Simulation summary

A recoiling O atom in magnesium oxide (MgO) [No. 225] (bonded to 6 Mg, 184-atom cell at 0 K, kicked along [0.59 -0.85 -1], 46° from pointing at a bonded neighbour, on a line that passes 0.8 Å from the Mg atom 3.5 Å ahead) was studied in r²SCAN molecular dynamics, where its max. KE of any other atom (E_PKA = 32.6 eV) equals 10.7 eV and its max. KE of any other atom (E_PKA = 35.7 eV) equals 12.3 eV.
A recoiling O atom in aluminum oxide (Al2O3) (corundum structure, bonded to 4 Al, 190-atom cell at 0 K, kicked along [0.96 -1 0.04 0.74], 29° from pointing at a bonded neighbour, on a line that passes 0.8 Å from the O atom 2.6 Å ahead) was studied in r²SCAN molecular dynamics, where its max. KE of any other atom (E_PKA = 42.8 eV) equals 9.4 eV, its max. KE of any other atom (E_PKA = 46.9 eV) equals 12.6 eV and its max. KE of any other atom (E_PKA = 51.4 eV) equals 16.4 eV.
Within r²SCAN molecular dynamics, a recoiling N atom in Si3N4 (β-Si3N4 structure, off the threefold axes, bonded to 3 Si, 182-atom cell at 0 K, kicked about 3° off [11-20], 60° from pointing at a bonded neighbour, on a line that passes 1.4 Å from the N atom 2.5 Å ahead) is found to have a max. KE of any other atom (E_PKA = 11.9 eV) of 1.2 eV, a max. KE of any other atom (E_PKA = 14.3 eV) of 1.2 eV, a max. KE of any other atom (E_PKA = 17.2 eV) of 1.8 eV, a max. KE of any other atom (E_PKA = 20.6 eV) of 1.7 eV, a max. KE of any other atom (E_PKA = 22.6 eV) of 3.4 eV and a max. KE of any other atom (E_PKA = 24.8 eV) of 2.8 eV.